NH$_2$-functionalized α-cristobalite SiO$_2$(101) (4.9 groups/nm²), C atom (in C9H24HfN3; bonded to 3 H and C; one of 3 alike) of the adsorbed product of the step N-H* + Hf(NEtMe)4 → N-Hf(NEtMe)3* + HNEtMe, areal coverage of 0.61 per square nanometer by HSE06 ΔSCF on r²SCAN+rVV10 geometries (remark: not checked against measurements; one of several forms of this termination; the surface is metastable, as it has a lower form; the product may have lower forms) → core-level C 1s binding-energy shift (relative to C bonded to 3 H and C in gaseous Hf(NEtMe)4) -1.12 eV